r²SCAN+D3(BJ) predicts that monoclinic CdI4V (C2/m, monoclinic) has a ΔHf of -1.01 eV/atom.
r²SCAN predicts that orthorhombic GaHfW (Imma, orthorhombic) has a V/N of 17.3 Å^3/atom.
r²SCAN predicts that orthorhombic Ag3Ba2Ga (Pmm2, orthorhombic) has a ΔHf of -0.32 eV/atom.
r²SCAN predicts that monoclinic ordered VTa0.5Nb0.5C2 (P2/m, monoclinic) has a ⟨dNN⟩ (V site, 6-fold coordination) of 2.124 Å.